{"formula": "tetragonal ordered Hg₀.₅Zn₀.₅Te", "sg": "I4̄2d", "case": "at 4.5 GPa", "xc": "GAM", "volume [Å³ per atom]": 31}
{"formula": "trigonal KPtO₆I", "sg": "P312", "case": "+1.5% biaxial strain in the (11-20) plane", "xc": "DFT (LDA)", "computed band gap [eV]": 1.1}
{"formula": "trigonal GaAl₃B₂Sb₆", "sg": "P3m1", "xc": "PET-OMAD-S (machine-learned potential)", "lowest optical phonon at the zone centre (negative if imaginary) [cm⁻¹]": 31.10}
{"formula": "rhombohedral Sc₂SbTe", "sg": "R3m", "xc": "PET-OMat-S (machine-learned potential)", "volume [Å³ per atom]": 26}
{"formula": "In2Ga3As4Sb", "sg": "R3m", "case": "+2% biaxial strain in the (0001) plane", "xc": "DFT-PBEsol", "remark": "without LO-TO splitting", "highest zone-center phonon frequency [cm⁻¹]": 247}
{"formula": "trigonal B₄N₂PAs", "sg": "P3m1", "case": "at 3 GPa", "xc": "HISS", "remark": "doubtful", "computed smallest direct gap [eV]": 1.273}
{"formula": "orthorhombic K₂V₂Br₅Cl", "sg": "Amm2", "case": "on the lattice of Rb2V2Br5Cl", "xc": "HISS", "computed band gap [eV]": 4.4}
{"formula": "orthorhombic TaW₃Nb₂", "sg": "Cmm2", "case": "on the lattice of TaW3Mo2", "xc": "PBEsol+DMFT", "largest lasting moment of a d shell in the paramagnet [μB]": 0.111, "largest instantaneous moment of a d shell [μB]": 1.727, "mass enhancement of the quasiparticles": 1.046}
{"formula": "tetragonal NiCu₄", "sg": "I4/m", "case": "+1.2% biaxial strain in the (001) plane", "xc": "optPBE-vdW", "volume [Å³ per atom]": 12}
{"formula": "L10 NiFe", "sg": "P4/mmm", "case": "+1.5% biaxial strain in the (110) plane", "experiment": "unstrained Fe0.5Ni0.5 (alloy, Fm-3m): ordered moment = 2.6 μB (for Fe, neutron diffraction and magnetometry)", "xc": "DFT-HSE06", "remark": "doubtful: it relaxed to a cell whose proportions differ from the given one's by over 8%", "density of states within about 0.2 eV of the Fermi level [states/eV per atom]": 0.277, "spin polarisation near the Fermi level [%]": -24.01, "largest spin moment on one atom [μB]": 3.435, "energy relative to the unstrained cell [meV/atom]": 4.057, "mean in-plane stress, positive in tension [GPa]": 3.453}
{"formula": "Ba2N2I", "sg": "C2/c", "case": "on the lattice of Ba2N2Br", "xc": "r2SCAN+SOC", "density of states within about 0.2 eV of the Fermi level [states/eV per atom]": 0.429}
{"formula": "tetragonal TaTiWMo", "sg": "P4mm", "xc": "DFT (LDA)", "volume [Å³ per atom]": 16}